Computed values

DFT-r2SCAN gives La2MnCuN [P4/mmm] an occupation n_3d per Cu atom of 9.7, a mean energy of the filled copper 3d states measured from the Fermi level of -2.83 eV, an occupation n_2p per N atom of 4.1 and a mean energy of the filled nitrogen 2p states measured from the Fermi level of -4.06 eV.
DFT-r2SCAN predicts that Hf4NiN2 [Cmcm] has an occupation n_5d per Hf atom of 2.8, a mean energy of the filled hafnium 5d states measured from the Fermi level of -2.83 eV, an occupation n_3d per Ni atom of 8.7, a mean energy of the filled nickel 3d states measured from the Fermi level of -2.58 eV, an occupation n_2p per N atom of 4.1 and a mean energy of the filled nitrogen 2p states measured from the Fermi level of -5.32 eV.
DFT-r2SCAN gives Y2CoNi3 [R-3m] an occupation n_4d per Y atom of 2.4, a mean energy of the filled yttrium 4d states measured from the Fermi level of -2.48 eV, an occupation n_3d per Ni atom of 8.8, a mean energy of the filled nickel 3d states measured from the Fermi level of -1.98 eV, an occupation n_3d per Co atom of 7.8 and a mean energy of the filled cobalt 3d states measured from the Fermi level of -2.01 eV.
DFT-r2SCAN predicts that Y3Au2Al4 [C2/m] has an occupation n_4d per Y atom of 2.1, a mean energy of the filled yttrium 4d states measured from the Fermi level of -2.43 eV, an occupation n_5d per Au atom of 9.5, a mean energy of the filled gold 5d states measured from the Fermi level of -5.33 eV, an occupation n_3p per Al atom of 2.4 and a mean energy of the filled aluminum 3p states measured from the Fermi level of -2.67 eV.
DFT-r2SCAN predicts that Rb3AgCd2F9 [P-3m1] has an occupation n_4p per Rb atom of 6.0, a mean energy of the filled rubidium 4p states measured from the Fermi level of -9.36 eV, an occupation n_4d per Ag atom of 9.4, a mean energy of the filled silver 4d states measured from the Fermi level of -2.77 eV, an occupation n_4d per Cd atom of 9.9 and a mean energy of the filled cadmium 4d states measured from the Fermi level of -6.54 eV.
DFT-r2SCAN gives HfZrSn4 [Amm2] an occupation n_5d per Hf atom of 3.3, a mean energy of the filled hafnium 5d states measured from the Fermi level of -2.62 eV, an occupation n_4d per Zr atom of 3.3, a mean energy of the filled zirconium 4d states measured from the Fermi level of -2.40 eV, an occupation n_5s per Sn atom of 1.4 and a mean energy of the filled tin 5s states measured from the Fermi level of -8.01 eV.
DFT-r2SCAN gives RbK2PtO4 [I-4m2] an occupation n_2p per O atom of 4.9 and a mean energy of the filled oxygen 2p states measured from the valence band edge of -2.32 eV.
r2SCAN+U predicts that CuTiF6 [P-1] has an occupation n_3d per Cu atom of 9.0, a mean energy of the filled copper 3d states measured from the valence band edge of -2.82 eV, an occupation n_3d per Ti atom of 1.7, a mean energy of the filled titanium 3d states measured from the valence band edge of -3.94 eV, an occupation n_2p per F atom of 5.6 and a mean energy of the filled fluorine 2p states measured from the valence band edge of -2.91 eV.
r2SCAN+rVV10 gives Sr4P2O [P2_1/m] an occupation n_3p per P atom of 4.9, a mean energy of the filled phosphorus 3p states measured from the valence band edge of -1.00 eV, an occupation n_2p per O atom of 5.3 and a mean energy of the filled oxygen 2p states measured from the valence band edge of -3.03 eV.
r2SCAN+U predicts that Mn6OF11 [C2] has an occupation n_3d per Mn atom of 5.1, a mean energy of the filled manganese 3d states measured from the valence band edge of -2.83 eV, an occupation n_2p per O atom of 5.1, a mean energy of the filled oxygen 2p states measured from the valence band edge of -3.30 eV, an occupation n_2p per F atom of 5.7 and a mean energy of the filled fluorine 2p states measured from the valence band edge of -5.37 eV.
DFT-r2SCAN predicts that Nb4MoRu [P4/mmm] has an occupation n_4d per Nb atom of 4.1, a mean energy of the filled niobium 4d states measured from the Fermi level of -2.32 eV, an occupation n_4d per Mo atom of 5.3, a mean energy of the filled molybdenum 4d states measured from the Fermi level of -2.13 eV, an occupation n_4d per Ru atom of 7.2 and a mean energy of the filled ruthenium 4d states measured from the Fermi level of -3.17 eV.
r2SCAN+rVV10 gives LiTl2CuTe2 [Ibam] an occupation n_6s per Tl atom of 1.9, a mean energy of the filled thallium 6s states measured from the valence band edge of -5.21 eV, an occupation n_6p per Tl atom of 1.1, an occupation n_3d per Cu atom of 9.8, a mean energy of the filled copper 3d states measured from the valence band edge of -2.01 eV and an occupation n_5s per Te atom of 1.7.
DFT-r2SCAN gives Ag4ZrS4 [I-42m] an occupation n_4d per Ag atom of 9.8, a mean energy of the filled silver 4d states measured from the valence band edge of -3.27 eV, an occupation n_4d per Zr atom of 2.9, an occupation n_3p per S atom of 4.8 and a mean energy of the filled sulfur 3p states measured from the valence band edge of -2.89 eV.
DFT-r2SCAN predicts that Y2ZrCu4Si4 [Immm] has an occupation n_3p per Si atom of 3.3 and a mean energy of the filled silicon 3p states measured from the Fermi level of -3.34 eV.
DFT-r2SCAN predicts that alunite (KAl3(SO4)2(OH)6) has an occupation n_3p per K atom of 6.0, a mean energy of the filled potassium 3p states measured from the valence band edge of -10.43 eV, an occupation n_3p per Al atom of 0.8, a mean energy of the filled aluminum 3p states measured from the valence band edge of -4.81 eV, an occupation n_1s per H atom of 0.3 and a mean energy of the filled hydrogen 1s states measured from the valence band edge of -5.67 eV.
DFT-r2SCAN gives NiRu3P8 [P2/m] an occupation n_3d per Ni atom of 8.7, a mean energy of the filled nickel 3d states measured from the Fermi level of -3.53 eV, an occupation n_4d per Ru atom of 7.3, a mean energy of the filled ruthenium 4d states measured from the Fermi level of -3.66 eV, an occupation n_3p per P atom of 3.4 and a mean energy of the filled phosphorus 3p states measured from the Fermi level of -4.76 eV.